First-principles data

r²SCAN run on zirconium lead oxide Zr6Pb2O (space group No. 128), (001) slab finished: surface energy = 1.35 J/m2